[DFT (r2SCAN)] PdAg5Au2 (Cm): 450 nm reflectance = 54 %, 550 nm reflectance = 65 %, 633 nm reflectance = 72 %, 650 nm reflectance = 73 %
[DFT (r2SCAN)] Ba4Sc3UO12 (No. 229): 450 nm reflectance = 15 %, 550 nm reflectance = 13 %, 633 nm reflectance = 11 %, 650 nm reflectance = 12 %
[DFT (r2SCAN)] Zn3Al5 (No. 2): 450 nm reflectance = 89 %, 550 nm reflectance = 88 %, 633 nm reflectance = 88 %, 650 nm reflectance = 88 %
[DFT (r2SCAN)] VCoRuRh (Pmmm): 450 nm reflectance = 70 %, 550 nm reflectance = 71 %, 633 nm reflectance = 71 %, 650 nm reflectance = 71 %
[DFT (r2SCAN)] LaY4Rh5 (No. 123): 450 nm reflectance = 39 %, 550 nm reflectance = 41 %, 633 nm reflectance = 54 %, 650 nm reflectance = 55 %
[DFT (r2SCAN)] InTi4N2S (No. 187): 450 nm reflectance = 48 %, 550 nm reflectance = 54 %, 633 nm reflectance = 56 %, 650 nm reflectance = 57 %
[DFT (r2SCAN)] ordered Sr0.5Ca0.5In0.5Ga0.5 (No. 216): 450 nm reflectance = 59 %, 550 nm reflectance = 54 %, 633 nm reflectance = 71 %, 650 nm reflectance = 72 %
[DFT (r2SCAN)] CaSc2Pd4Ga (R-3m): 450 nm reflectance = 37 %, 550 nm reflectance = 43 %, 633 nm reflectance = 46 %, 650 nm reflectance = 49 %